DFT results

* reaction Ru(EtCp)2* → Ru(EtCp)* + (EtCp)* on Al-terminated RuAl(100) precovered with 13.6 H per nm², periodic surface cell of 1.61 square nanometres: rev-vdW-DF2 (remark: DFT didn't follow the whole path) d_TS(Ru-C), breaking bond 2.29 Å, imaginary frequency of the transition state (magnitude, rigid slab) 88 cm⁻¹, Q_ads^TS (Bader, net) -1.40 e, zero-point energy correction to the forward activation energy -0.15 eV
* reaction Ru(C2H5)Cp(CO)2* → Ru(C2H5)Cp(CO)* + CO* on Ru(0001) precovered with 10.1 O per nm², periodic surface cell of 1.59 square nanometres: rev-vdW-DF2 d_TS(Ru-C), breaking bond 2.61 Å, imaginary frequency of the transition state (magnitude, rigid slab) 125 cm⁻¹, Q_ads^TS (Bader, net) -0.16 e, zero-point energy correction to the forward activation energy -0.02 eV